Calculations on SrAg2S2 (P-3m1) with HLE16 yield a mean electron effective mass of 0.29 m_e. With r2SCAN+D3(BJ)-ATM, we obtain for LiAgSc2S4 (I-4) a mean electron effective mass of 0.99 m_e.